DFT results

r2SCAN ΔSCF on r2SCAN+rVV10 geometries gives a surface Y atom (bonded to 5 O, and to N of the adsorbate; 1.1 Å below the adsorbate-free surface's top heavy atom) beside the adsorbed product of the step OH* + aniline → NHPh* + H2O on surface-hydroxylated bixbyite-structured Y2O3(111) bearing 3.1 bridge-bonded OH per nm² (adsorbed at a surface density of 0.52 × 10¹⁴ per cm²) (remark: its lab check passed, but had no case like this; its calibration, in a metal, may not carry over; the product may have lower forms; less sure for a transition metal in a compound) an Y 3d5/2 BE (vs. E_vac of the adsorbate-free surface, one-point calibration to experiment) of 160.26 eV.